Co4Ag2AlSn (P4/mmm) (2 + 2 superlattice) was studied in LDA, where its volume per atom equals 13 Å³ per atom.